DFT results

Task: estimate the DFT-r2SCAN result for CaLa3Au2 (Pmc21, orthorhombic).
Answer: interband imaginary permittivity ε″ at 0.5 eV 58, interband imaginary permittivity ε″ at 0.75 eV 42, interband imaginary permittivity ε″ at 1 eV 31, interband imaginary permittivity ε″ at 1.25 eV 28, interband imaginary permittivity ε″ at 1.5 eV 28 and interband imaginary permittivity ε″ at 2 eV 16

Task: estimate the DFT-r2SCAN result for AlZr3N2 (P63/mmc, hexagonal).
Answer: interband imaginary permittivity ε″ at 0.5 eV 45, interband imaginary permittivity ε″ at 0.75 eV 36, interband imaginary permittivity ε″ at 1 eV 24, interband imaginary permittivity ε″ at 1.25 eV 32, interband imaginary permittivity ε″ at 1.5 eV 32 and interband imaginary permittivity ε″ at 2 eV 31

Q: What does DFT-r2SCAN give for Sc4CuAu3 (R-3m, rhombohedral)?
A: The interband imaginary permittivity ε″ at 0.5 eV is 84, the interband imaginary permittivity ε″ at 0.75 eV is 30, the interband imaginary permittivity ε″ at 1 eV is 12, the interband imaginary permittivity ε″ at 1.25 eV is 6.9, the interband imaginary permittivity ε″ at 1.5 eV is 6.6 and the interband imaginary permittivity ε″ at 2 eV is 5.5.

Task: estimate the DFT-r2SCAN result for Zr4CuN2 (Cmcm, orthorhombic).
Answer: interband imaginary permittivity ε″ at 0.5 eV 44, interband imaginary permittivity ε″ at 0.75 eV 37, interband imaginary permittivity ε″ at 1 eV 30, interband imaginary permittivity ε″ at 1.25 eV 27, interband imaginary permittivity ε″ at 1.5 eV 22 and interband imaginary permittivity ε″ at 2 eV 18

Q: What does r2SCAN+rVV10 give for InBi5 (Cmmm)?
A: The interband imaginary permittivity ε″ at 0.5 eV is 142, the interband imaginary permittivity ε″ at 0.75 eV is 94, the interband imaginary permittivity ε″ at 1 eV is 73, the interband imaginary permittivity ε″ at 1.25 eV is 62, the interband imaginary permittivity ε″ at 1.5 eV is 45 and the interband imaginary permittivity ε″ at 2 eV is 24.

Q: What does DFT-r2SCAN give for Hf2TaPd (P4/mmm)?
A: The interband imaginary permittivity ε″ at 0.5 eV is 54, the interband imaginary permittivity ε″ at 0.75 eV is 57, the interband imaginary permittivity ε″ at 1 eV is 41, the interband imaginary permittivity ε″ at 1.25 eV is 35, the interband imaginary permittivity ε″ at 1.5 eV is 36 and the interband imaginary permittivity ε″ at 2 eV is 19.

Task: estimate the DFT-r2SCAN result for Y4Ir3 (R-3m, rhombohedral).
Answer: interband imaginary permittivity ε″ at 0.5 eV 37, interband imaginary permittivity ε″ at 0.75 eV 25, interband imaginary permittivity ε″ at 1 eV 27, interband imaginary permittivity ε″ at 1.25 eV 32, interband imaginary permittivity ε″ at 1.5 eV 28 and interband imaginary permittivity ε″ at 2 eV 18

Q: What does DFT-r2SCAN give for Mg6AuGa5 (Cmmm)?
A: The interband imaginary permittivity ε″ at 3 eV is 15 and the interband imaginary permittivity ε″ at 5 eV is 2.3.